Computed values

With r²SCAN, we obtain for O substituting for C in 3C-silicon carbide [F-43m, No. 216] (defect charge +1, spin magnetic moment 1 μ$_B$) an O–Si interatomic distance (4 closest Si neighbours) of 2.01 Å and an O–Si bond-stretching stiffness for each of the 4 Si atoms closest to O of -2.7 eV/Å².
Calculations on an O interstitial defect in beta-silicon nitride [P6$_3$/m, No. 176] (in the q = -2 charge state) with PBEsol yield an O–Si interatomic distance (2 closest Si neighbours) of 1.77 Å, an O–Si bond-stretching stiffness for each of the 2 Si atoms closest to O of 8.2 eV/Å², a shortest O–N interatomic distance of 2.28 Å, an O–N stretching force constant for the nearest N atom of 10.2 eV/Å², a 2nd shortest O-N interatomic distance around O of 2.42 Å and a bond-stretching force constant between oxygen and its 2nd closest nitrogen atom of 6.5 eV/Å².